First-principles data

DD-RSH-CAM gives hydrogen incorporated on the nitrogen sublattice (H_N) in monoclinic Al7BN8 (Cm, monoclinic) (chemically ordered alloy, host site 2a with 1 B/3 Al coordination, d_avg = 1.83 Å) a nearest-neighbour H–B distance, charge state -2 of 1.20 Å and a displacement of H from the lattice site in charge state -2 of 0.78 Å.